Crystal, Symmetry, Case, Functional, Remark, Result
PbGe3, P-4m2, -, DFT-PBEsol, -, ΔHf 0.19 eV atom⁻¹
Au1 Cu2, "I4/mmm, no. 139", +1% [110] uniaxial strain, DFT-PBE, -, "mean density of states in a window of roughly ±0.2 eV centred on EF 0.303 states/eV per atom; average Fermi velocity 10.42 10⁵ m/s; strain energy 0.451 meV/atom; σ (uniaxial, tension positive) 1.004 GPa"
Be2C, Fm-3m, "+2.4% biaxial strain in the (110) plane, other dimensions held", GW (G0W0 from LDA), -, calculated E_gap 1.96 eV
C3 Ge2 Pb1, -, "2D sheet, both in-plane lattice constants changed by +4.8%", DFT-PBEsol, -, mean NN distance 1.985 Å; thickness between the outermost atoms 7.488 Å; min. C–1NN distance 1.854 Å; distance from C to its farthest first-shell neighbor 1.994 Å
Hg1 Mn1 Te2, "P-4m2, no. 115", (001) in-plane biaxial strain of +0.75%, MACE-MPA-0 (machine-learned potential), -, V/N 35.0 Å³/atom
Sb2 Sn3, "Pn-3m, no. 224", -, WC, "doubtful: the k-mesh, or the interpolation on it, may be too coarse", mean density of states in a window of roughly ±0.2 eV centred on EF 0.301 states/eV per atom
Nb1 O8 Ti3, "P2/m, no. 10", -, GFN1-xTB (tight binding), -, V/N 9.5 Å³/atom
ordered Ge0.5Si0.5O2, "Cmmm, no. 65", -, DFT-PBE, -, orientationally averaged effective hole mass (harmonic average) 1.319 m₀